Task: estimate the ωB97M-V//ωB97X-D3(BJ) result for gaseous Ti(NH2)2(NMe2)2 (name: diamidobis(dimethylamido)titanium).
Answer: proportion of Ti 3d character in the extra electron's orbital in the optimised anion structure 90 % and r.m.s. radius of the attached electron's orbital in the geometry-optimised anion 1.1 Å

Q: What does r2SCAN+rVV10 give for the reaction HfCp2Cl2 → C10H9Cl2Hf* + H* (by C-H scission; HfCp2Cl2 = dichlorobis(cyclopentadienyl)hafnium) on clean (111) facet of Pt (lateral cell area: 1.07 nm²) (remark: its electronic state is in doubt)?
A: The dTS(C–H) of the bond cleaved in the reaction is 1.42 Å, the lower bound on the magnitude of the imaginary vibrational frequency at the transition state is 599 1/cm and the ΔZPE‡ relative to the separated reactants is -0.17 eV.

Task: estimate the r2SCAN-D4//ωB97X-D3(BJ) result for the gas-phase dissociative electron attachment e⁻ + SnBr3 → SnBr2⁻ + Br (remark: not checked against measurements).
Answer: thermodynamic threshold energy at 0 K -0.13 eV

Q: What does PBEsol give for TiO2:Ge (rutile, 4 Ge_Ti in 8 f.u.) (one quasi-random structure, cell and atomic positions fully optimized) (remark: not checked against measurements)?
A: The energy with respect to 0.5 rutile TiO2 + 0.5 rutile GeO2 is 62.2 meV per formula unit.